Simulation summary

We ran r²SCAN+rVV10 on one Al adatom on H-terminated Ru(0001) with H in every fcc hollow (remark: this method missed its lab check on metal adatoms) and found that its adatom adsorption energy, E_ads = E(slab+atom) − E(slab) − E(atom) is -3.011 eV.

We ran GGA-PBEsol on a single Mo adatom on Ni-substituted Cu(100) (Ni in 1/4 of the top layer) (remark: the same calculation in r2SCAN+rVV10 missed its lab check on metal adatoms; functionals disagree on its spin; the added element's arrangement is assumed) and found that its adatom adsorption energy, E_ads = E(slab+atom) − E(slab) − E(atom) is -3.674 eV.

When a single Ru adatom on Si-substituted Ta(110) (Si in 1/4 of the top layer) is calculated with GGA-PBEsol (remark: the same calculation in r2SCAN+rVV10 missed its lab check on metal adatoms; the added element's arrangement is assumed), the adatom adsorption energy, E_ads = E(slab+atom) − E(slab) − E(atom) is -7.929 eV.

When a single Cu adatom on Ti-substituted Mo(110) (Ti in 1/4 of the top layer) is calculated with RPBE (remark: the same calculation in r2SCAN+rVV10 missed its lab check on metal adatoms; the added element's arrangement is assumed), the adatom adsorption energy, E_ads = E(slab+atom) − E(slab) − E(atom) is -3.024 eV.

We ran RPBE on a single Ru adatom on two layers of pseudomorphic Ni on Co(0001) (remark: the same calculation in r2SCAN+rVV10 missed its lab check on metal adatoms; the added element's arrangement is assumed) and found that its adatom adsorption energy, E_ads = E(slab+atom) − E(slab) − E(atom) is -4.084 eV.

We ran GGA-PBEsol on a single Cu adatom on a 1-ML pseudomorphic Ru overlayer on Ir(111) (remark: the same calculation in r2SCAN+rVV10 missed its lab check on metal adatoms; the added element's arrangement is assumed) and found that its adatom adsorption energy, E_ads = E(slab+atom) − E(slab) − E(atom) is -3.729 eV.

We ran r²SCAN+rVV10 on a single Ru adatom on Mg-substituted W(110) (Mg in 1/4 of the top layer) (remark: this method missed its lab check on metal adatoms; the added element's arrangement is assumed) and found that its adatom adsorption energy, E_ads = E(slab+atom) − E(slab) − E(atom) is -6.774 eV.

We ran rev-vdW-DF2 on one Mo atom adsorbed on Si(111) with each topmost Si atom capped by a single F (remark: the same calculation in r2SCAN+rVV10 missed its lab check on metal adatoms; the adatom is metastable, as it's lower once it enters or rearranges the surface; functionals disagree on its spin; an idealized termination) and found that its adatom adsorption energy, E_ads = E(slab+atom) − E(slab) − E(atom) is -2.682 eV.

When an isolated Ru adatom on the bare GaN(10-10) surface is calculated with rev-vdW-DF2 (remark: the same calculation in r2SCAN+rVV10 missed its lab check on metal adatoms), the adatom adsorption energy, E_ads = E(slab+atom) − E(slab) − E(atom) is -3.310 eV.

We ran GGA-PBEsol on an individual oxygen atom on a bare (0001)-oriented alpha-Al2O3 substrate (remark: not checked against measurements) and found that its adatom adsorption energy, E_ads = E(slab+atom) − E(slab) − E(atom) is -2.547 eV.

We ran RPBE on a nitrogen adatom on iron (100) (remark: not checked against measurements) and found that its adatom adsorption energy, E_ads = E(slab+atom) − E(slab) − E(atom) is -6.176 eV.